Computed values

| Formula | Space group | System | Functional | Remark | Result |
|---|---|---|---|---|---|
| wurtzite-structure AlN containing 4.17 at.% indium and 4.17 at.% lanthanum relative to total cations | - | σ = 0, single SQS configuration, Al44In2La2N48 | r2SCAN+rVV10 | this method missed its lab check | electromechanical coupling kt² 6.3 % |
| wurtzite GaN | P63mc | Cu on Ga's site, charge -1, 1 unpaired electron, no free-carrier scattering, 1e20 defects/cm³ | HSE06 (partly with r2SCAN force constants) + T-matrix and Boltzmann transport | the same calculation in r2SCAN missed its lab check on dopants that give free carriers; leaves out scattering by the defect's spin or reorientation | mean phonon-defect scattering rate from the mass change alone (1 THz) 0.00034 ns⁻¹; mean phonon-defect scattering rate from the mass change alone (1.5 THz) 0.0018 ns⁻¹; mean phonon-defect scattering rate from the mass change alone (2 THz) 0.0059 ns⁻¹; mean phonon-defect scattering rate from the mass change alone (3 THz) 0.036 ns⁻¹; mean phonon-defect scattering rate from the mass change alone (4 THz) 0.18 ns⁻¹; mean phonon-defect scattering rate from the mass change alone (6 THz) 1.2 ns⁻¹ |
| bare W(110) slab | - | reaction [S]* + Ta(NtBu)(NMe2)3 → NMe2* + [S]Ta(NtBu)(NMe2)2* (Ta(NtBu)(NMe2)3 = (tert-butylimido)tris(dimethylamido)tantalum) at a full inhibitor layer of butanethiol (bound by BuSH → C4H9* + S* + ½ H2; 2.7 per nm²), supercell area of 1.48 nm² | optB88-vdW//r2SCAN+rVV10 | not checked against measurements | reaction energy (from the separated reactants to the adsorbed products) -0.14 eV |
| Cl-covered Si(001)-2×1, strained by +1.5% in its plane | - | reaction C (second layer) + Si (top layer) → C (top layer) + Si (second layer) (direct exchange between the top two layers; the two bonded atoms swap places directly, with no adatom or vacancy to help), 2.44 nm² cell | rev-vdW-DF2//r2SCAN+rVV10 | not checked against measurements | activation barrier 2.73 eV; reverse barrier (from an intermediate) 1.61 eV |
| gaseous Zr(OtBu)2 | - | name: bis(tert-butoxo)zirconium | binary-encounter-Bethe (BEB) theory on Hartree-Fock orbitals with an ωB97M-V threshold | not checked against measurements; Hartree-Fock's electronic state may differ from DFT's; spin-contaminated | electron-impact ionization rate coefficient (Maxwellian electrons, kT = 2 eV) 2.5e-15 m³/s; electron-impact ionization rate coefficient (Maxwellian electrons, kT = 3 eV) 1.1e-14 m³/s; electron-impact ionization rate coefficient (Maxwellian electrons, kT = 5 eV) 4.6e-14 m³/s; electron-impact ionization rate coefficient (Maxwellian electrons, kT = 10 eV) 2e-13 m³/s |
| Si–O bond cleavage in SiH(OH)2–OSiH3 (HSQ cluster model) by H2O in aqueous solution | - | neat H₂O, associative path, 3 added explicit H₂O | ωB97M-V/C-PCM//B3LYP-D4 | this method missed its lab check | Gibbs energy barrier at 25 °C (largest rise from the reactants or any minimum reached first) 89.7 kJ/mol; log10 of the Eyring rate per bond in s⁻¹ (25 °C, in pure water) -2.9 |
| SiClI/C49-TiSi2(021) (Si-terminated, a < c < b) | - | - | RPBE//rev-vdW-DF2 | the same calculation in rev-vdW-DF2 missed its lab check | formation energy (against HCl(g), SiH4(g), HI(g) and H2(g)) -1.56 eV |
| B at the Σ9 (221)[1-10] symmetric tilt grain boundary in fcc Ir | - | interstitial site, solute coverage 4.51 atoms/nm² | LAK + Landauer transport | the same calculation in r2SCAN missed its lab check on pure metals' clean boundaries; may not be converged | specific resistance added to the clean boundary's 0.030 fΩ m²; specific resistance 0.704 fΩ m²; mean electron reflection probability 57.5 %; Landauer conductance per area 0.8171 ×10¹⁵ S/m² |
| pristine monoclinic HfO2(-111) | - | C atom (bonded to H and 2 O, and to O of the surface) of intact adsorbed HCOOH, 0.76 nm⁻² coverage | HSE06 ΔSCF on r2SCAN+rVV10 geometries | not checked against measurements; at best metastable, as a reacted form is lower | core-level C 1s binding-energy shift (relative to C bonded to H and 2 O in gaseous HCOOH) -1.38 eV |
| bare InN(10-10) | - | reaction Si (adatom) + In (top layer) → Si (top layer) + In (adatom) (an adatom's exchange into the top layer), surface supercell of 1.61 nm² | r2SCAN+rVV10 | a carrier lies partly on the slab's underside | zero-point correction to the reaction energy 0.05 eV |
| gas-phase reaction [Mg(NiPr2)2]2 → 2 Mg(NiPr2)2 | - | - | a collision-limit estimate on ωB97M-V//PBE0-D3(BJ) | not checked against measurements | log10 of an upper bound on the high-pressure rate constant in s⁻¹ (200 °C) 1.8; log10 of an upper bound on the high-pressure rate constant in s⁻¹ (300 °C) 5.2; log10 of an upper bound on the high-pressure rate constant in s⁻¹ (400 °C) 7.6 |
| alpha-Al2O3 | R-3c | La atom occupying an Al lattice site complexed with an O vacancy defect (La_Al–v_O), defect charge of 0 | r2SCAN | the vacancy's electrons may be shared out unevenly | Bader charge of O (mean over 2 atoms 2.6 Å from the defect's centre, the higher in value of 2 sorts there) -1.58 e; Bader charge of O (one atom 2.7 Å from the defect's centre) -1.69 e; Bader charge of O (one atom 2.8 Å from the defect's centre) -1.67 e; Bader charge of O (one atom 3.2 Å from the defect's centre, the lower in value of 2 sorts there) -1.69 e; Bader charge of O (one atom 3.2 Å from the defect's centre, the higher in value of 2 sorts there) -1.63 e; Bader charge of O (mean over 2 atoms 3.3 Å from the defect's centre) -1.71 e |
| RuAl | Pm-3m | F trapped at a vacancy of Al, F with 2 Al and 2 Ru neighbors, one Ru leaving its site to form the antisite Ru_Al | PBEsol on rescaled r2SCAN geometries | not checked against measurements; the lone vacancy reconstructs, with one Ru atom moved from its own site to a site of Al | binding energy of interstitial F to the vacancy (positive if they attract, without zero-point energy) 3.21 eV; binding energy of interstitial F to the vacancy (positive if they attract, with zero-point energy from r2SCAN) 3.23 eV |
| one Ne atom on free-standing monolayer h-BN with a four-atom hole (one N and its three neighbours) whose 6 rim atoms are replaced by O | - | at the transition state for passing through | r2SCAN+rVV10 | - | harmonic wavenumber of the guest with the sheet held still (highest mode) 211 cm-1; harmonic wavenumber of the guest with the sheet held still (2nd highest mode) 198 cm-1 |
| gas-phase dissociation CrCp2 → CrCp + Cp | - | - | r2SCAN-D4//ωB97X-D3(BJ) | not checked against measurements | bond dissociation energy at 0 K 4.03 eV |
| gas-phase dissociation dmp⁻ → (CH3)2NCH2CH2CH + H⁻ | - | parent molecule: 3-dimethylaminopropyl radical | ωB97M-V//ωB97X-D3(BJ) | not checked against measurements; a ground state's spin is unsure | dissociation energy at 0 K 3.90 eV |
| α-PbO2-type TiO2 with 2 Mg and 4 Ta both substituting for Ti per 12 formula units | - | minimum-energy configuration among those examined, symmetry P1, at zero applied stress | HSE06 on r2SCAN+rVV10 geometries | not checked against measurements; the α-PbO2-type cell's phonons weren't tested | calculated band gap 4.48 eV |
| S in place of one Si atom 2.5 Å below the Si-terminated tetragonal MoSi2(112) surface | - | - | r2SCAN+rVV10 on rescaled rev-vdW-DF2 geometries | the same calculation in rev-vdW-DF2 missed its lab check on pure metals | substitution energy (S taken from gaseous H2S minus H2, Si returned to solid Si) 1.05 eV; segregation energy (from the like site 4.4 Å deep, negative if this site is favored) -0.03 eV |
| a-InGaZnO4 obtained at a quenching rate of 270 K ps⁻¹ | - | O atom (bonded to 2 Ga and 1 Zn; 3.45 Å from the defect) at an O vacancy holding one H (charge +1; as H on metal; the missing O was bonded to 2 In, 1 Ga and 1 Zn; nearest metals Ga at 1.8 Å, In at 2.2 Å, In at 2.3 Å, Zn at 2.4 Å and In at 3.6 Å) | LAK on r2SCAN geometries | such values missed their lab check; a learned potential made the glass | quadrupole coupling C_Q of ¹⁷O 5.01 MHz |
| B on N's site beside a vacancy of N in free-standing monolayer h-BN | - | - | r2SCAN+rVV10 | - | most stable charge with Fermi level in mid gap 0.00 e |
| Al3Ti | I4/mmm | randomly placed Ti atoms on Al sites, D022 structure, 12.0 per 100 lattice sites, or 16% of the Al sites | r2SCAN on PBEsol geometries | - | density of states at the Fermi level 0.67 states/(eV atom) |
| gas-phase reaction SiCl3(hmds) → SiCl3 + hmds | - | hmds: bis(trimethylsilyl)amido | PBE0-D3(BJ) | not checked against measurements | bond dissociation enthalpy at 298 K 451.6 kJ/mol; reaction entropy at 298 K and 1 bar 225 J/(mol K) |
| β-Si3N4 | - | interstitial C atom (C_i), charge +1, spin 1/2, about C1 symmetry, nucleus: Si with 3 N at 1.71 to 1.74 Å and 1 C at 1.82 Å, 1.82 Å from the atom with the most spin | r2SCAN on HSE06 geometries | - | net spin on the atom (in its Voronoi cell) 0.005 electrons |
| the gas-phase ion-pair formation e⁻ + AuMe(PH3) → Au(PH3)⁺ + CH3⁻ + e⁻ | - | - | CCSD(T)//ωB97X-D3(BJ) | not checked against measurements | thermochemical threshold energy at 0 K 9.71 eV |
| layered hexagonal (held flat) GaN with As on 8.33% of the anion sites | - | unstrained Ga48N44As4 supercell | r2SCAN+rVV10 | not checked against measurements | energy relative to the wurtzite phase 534.9 meV per formula unit |
| tetragonal (P42/nmc) phase of ZrO2 doped with Ni on 6.25% of cation sites, with 3.12% of the O sites vacant for charge compensation | - | σ = 0, single SQS configuration, Zr30Ni2O62 | r2SCAN+rVV10 | - | density 6.003 g/cm³; effective polar phonon frequency 233 cm-1 |
| gaseous CCl3I | - | name: trichloroiodomethane | ωB97M-V//ωB97X-D3(BJ) | - | C 2p share of the extra electron's orbital in the relaxed anion 32 %; I 5p share of the extra electron's orbital in the relaxed anion 24 %; Cl 3p share of the extra electron's orbital in the relaxed anion 23 %; C 2s share of the extra electron's orbital in the relaxed anion 14 %; share of the extra electron's orbital in the relaxed anion that lies outside the free atoms' occupied shells 6 %; root-mean-square radius of the extra electron's orbital in the relaxed anion 2.1 Å |
| adsorbate-free (111) surface of CoSi2 with Si/Co/Si as its top three atomic layers | - | C atom (bonded to H, N and C, and to Si of the surface) of intact adsorbed pyrrole, 0.91 nm⁻² coverage | r2SCAN+rVV10 | - | bond length C-H 1.09 Å; bond length C-N 1.41 Å; bond length C-C 1.43 Å; bond length C-Si (to the surface) 2.14 Å; height above the adsorbate-free surface's top heavy atom 2.1 Å |
| amorphous 10:1:1 indium-gallium-zinc oxide | - | O atom (bonded to 4 In; 3.55 Å from the defect) at an O vacancy (charge +2; the missing O was bonded to 3 In; nearest metals In at 1.7 Å, In at 2.3 Å, In at 2.4 Å, In at 3.1 Å and In at 3.3 Å) | HSE06 on r2SCAN geometries | such values missed their lab check; a learned potential made the glass; includes a lasting rearrangement of the glass | quadrupole coupling C_Q of ¹⁷O 0.76 MHz |
| bare TiN(100) | - | O atom (bonded to H and C, and to Ti of the surface; donating an H bond to O) of intact adsorbed acetylacetone (enol), coverage 0.86 per nm² | RPBE ΔSCF on r2SCAN+rVV10 geometries | not checked against measurements | core-level O 1s binding-energy shift (relative to O bonded to H and C in gaseous Hacac, after adding the adsorbate-free surface's work function) -3.27 eV |
| Pca2_1 Hf0.5Zr0.5O2:Si with 3.12% Si on the cation sublattice and 1.56% uncompensated O vacancies on the O sublattice | - | 0 GPa, one Zr16Hf15SiO63 quasirandom supercell, spatially uniform +P to −P switching, tetragonal pathway | HSE06 on r2SCAN+rVV10 geometries | not checked against measurements | switching barrier 34.2 meV per formula unit |
| short-circuited Pd(001)/PbTiO3(001)/Pd(001) capacitor with a tetragonal P4mm film | - | 17 cation planes thick, ending in TiO2, fcc Pd strained to fit the film, abrupt single-domain model, at the interface that the polarization points toward | r2SCAN+rVV10 | not checked against measurements | distance from the film's outermost cations to the electrode's first plane 2.00 Å; buckling of the electrode's first plane 0.00 Å; Bader charge of the nearer half of the electrode -1.17 e/nm²; mean Bader charge of the film's outermost O -1.20 e; greatest height of the film's O beyond its outermost cations -0.29 Å |